Calculated properties

zinc-blende GaP, Cl_P defect, in the q = +2 charge state / PBEsol / direction-independent on-site spring constant k of chlorine 2.4 eV/Å²
fluorosilicate glass (SiOF) with 7 atomic percent fluorine (model composition Si36F8O68), reaction Si-F + NH3 → Si-NH2 + HF of one molecule with one Si-F bond, scissile bond 1.58 Å, one site picked for low product energy, Si reaction center bound to 1 F and 3 O, departing F bound to 1 Si / r2SCAN+rVV10 (remark: the glass is a bond-switching model) / zero-point contribution to the precursor-state energy (referenced to the gas-phase molecule and pristine glass) 0.15 eV / transition-state ΔZPE with respect to the free molecule and the bare glass 0.06 eV / zero-point energy correction to the energy of reaction (from the gas-phase molecule and the empty glass, with the by-product released as free gas) -0.04 eV
the gas-phase dissociation Si(nPr)F3 → Si(nPr)F2 + F / B2GP-PLYP-D3(BJ)//ωB97X-D3(BJ) (remark: not checked against measurements) / dissociation energy at 0 K 6.99 eV
gaseous WOCl4, name: tetrachlorooxotungsten / ωB97M-V//ωB97X-D3(BJ) (remark: not checked against measurements) / first vertical ionization energy 11.24 eV / adiabatic ionization energy (AIE) 10.39 eV / EA_v 3.61 eV / adiabatic electron affinity 3.85 eV / negative-ion vertical detachment energy 4.07 eV